Calculated properties

At the vdW-DF-cx level, the (001) surface of ThTe3 (P21/m) shows a specific surface energy of 0.17 J m⁻².

At the r²SCAN level, the (131) surface of Fe5Co4Ge (Cmmm) shows a specific surface energy of 2.51 J m⁻².

According to r²SCAN, the (20-21) surface of ScZrCoAl3 (P-3m1) has a specific surface energy of 1.75 J m⁻².

At the r²SCAN level, the (0001) surface of Sc3V7C8 (R-3m) shows a specific surface energy of 2.15 J m⁻².

At the r²SCAN level, a (0001) slab of Ti5PbC4 (P63/mmc) shows a specific surface energy of 1.25 J m⁻².

At the r²SCAN level, a (010) slab of Zn4Ti3Ge3O16 (P-1) shows a specific surface energy of 1.08 J m⁻².

According to r²SCAN, the (0001) surface of In2Zr6P3S6 (R32) has a specific surface energy of 0.08 J m⁻².

At the r²SCAN level, the (110) surface of CuGa2PN4 (Pmn21) shows a specific surface energy of 1.43 J m⁻².

At the r²SCAN level, a (021) slab of Ni3Ga2GeSi3 (Pmmn) (nonmagnetic calculation) shows a specific surface energy of 1.42 J m⁻².

At the r²SCAN level, a (10-11) slab of DyNiTl (P-62m) (nonmagnetic calculation) shows a specific surface energy of 1.21 J m⁻².

According to r²SCAN, a (130) slab of HfTa3Si2 (Cmmm) has a specific surface energy of 2.65 J m⁻².

At the r²SCAN level, the (010) surface of Na2ZnSnO4 (Pc) shows a specific surface energy of 0.61 J m⁻².

According to r²SCAN, a (001) slab of Fe2CoPt (P4/mmm) has a specific surface energy of 2.35 J m⁻².

At the r²SCAN level, a (103) slab of NiTlBi2 (Pnma) (nonmagnetic calculation) shows a specific surface energy of 0.20 J m⁻².

According to r²SCAN, a (101) slab of TaGa2Al (I4/mmm) has a specific surface energy of 1.57 J m⁻².

At the r²SCAN level, a (101) slab of Ba3PbZrO7 (I4mm) shows a specific surface energy of 0.95 J m⁻².